Calculated properties

When the reaction AsH3(g) → AsH2* + H* (dissociative adsorption) at the two atoms of one dimer (bare Si and bare Si) on clean Si(001)-2×1 with one Sb atom just underneath the site (2.36 nm² supercell) is calculated with r²SCAN+rVV10, the d(As-Si) of the new bond, product is 2.38 angstrom and the d(H-Si) of the new bond, product is 1.49 angstrom.
We ran r²SCAN+rVV10 on the reaction AsH2C(CH3)3(g) → AsHC(CH3)3* + H* (dissociative adsorption) at the two atoms of the upper terrace's last dimer (bare Si and bare Si) on Si(001)-(2×1):H surface with SB steps of the rebonded type, bare only at the reaction site (4.73 nm² supercell) and found that its d(As-Si) of the new bond, product is 2.38 angstrom and its d(H-Si) of the new bond, product is 1.49 angstrom.